Q: What does r2SCAN give for the (100) facet of Ag2SnS2Se [Cmc21, no. 36] (film thickness 6.1 Å)?
A: The electron affinity (EA) is 4.20 eV.

Task: estimate the BEEF-vdW result for a neutral Cu-on-Ag antisite (site 1 of 2) in Au12Ag3Cu [P4/mmm] (32-atom cell).
Answer: DOS within ~0.4 eV of EF 0.288 states/eV per atom